Calculated properties

hybrid DFT (HSE06) gives monoclinic InGaAl2BP5 (Cm) a calculated smallest direct gap of 1.382 eV and a hole mass (harmonic mean over directions) of 0.408 m_e.
OFR2 gives tetragonal Cs2SnCl4I2 (I4/mmm) a calculated smallest direct gap of 1.364 eV.
PBEsol0 predicts that orthorhombic Na2SnS2Te (Imm2) (in the unit cell of Ag2SnS2Te) has a calculated smallest direct gap of 3.256 eV.
hybrid DFT (HSE06) predicts that orthorhombic PbGa2Se2Te2 (Cccm) (in the unit cell of BaGa2Se2Te2) has a calculated smallest direct gap of 1.975 eV.
PBEsol+D3(BJ) gives B6Sb (R-3m) (on the lattice of B6As) a calculated smallest direct gap of 2.833 eV.
HSE12 predicts that orthorhombic CsAgO2 (Pmmm) has a calculated smallest direct gap of 3.119 eV.
r2SCAN+D3(BJ)-ATM predicts that tetragonal BaSr2Bi2O6 (I4/mmm) has a calculated smallest direct gap of 1.566 eV.
hybrid DFT (HSE06) predicts that rhombohedral Hg2Zn5Se2Te5 (R3m) has a calculated smallest direct gap of 0.442 eV.
DFT (r2SCAN) predicts that cubic Ag3TlZrS4 (P-43m) has a calculated smallest direct gap of 2.789 eV.
TASK predicts that monoclinic AsS (C2/c) has a calculated smallest direct gap of 2.269 eV.
hybrid DFT (HSE06) gives orthorhombic Hg3ZnSe3Te (Pmm2) a calculated smallest direct gap of 0.246 eV.
revM11 predicts that rhombohedral Bi2Se3 (R-3m) (+3% uniaxial strain along [1-100], other dimensions held) has a calculated smallest direct gap of 5.356 eV. Experimentally, unstrained Bi2Se3 (tetradymite, R-3m) has a band gap of 0.27 eV (298 K).